Q: What does HSE06 give for Ca2Zn3S3Te2 [R3m, no. 160]?
A: The computed energy band gap is 1.50 eV.

Q: What does PBEsol give for TiIrCoAl [F-43m]?
A: The net magnetic moment μ is 0.25 μB per atom.

Q: What does r2SCAN give for CaV2O4 [Cmcm, no. 63] (remark: not the ground state; doubtful: the cells may be in different spin or electronic states, so their differences needn't come from the stated change)?
A: The B0 is 217 GPa.

Task: estimate the r2SCAN result for Sc6MoO12 [R-3, no. 148] (remark: doubtful).
Answer: directionally averaged hole effective mass (harmonic mean) 1.120 m0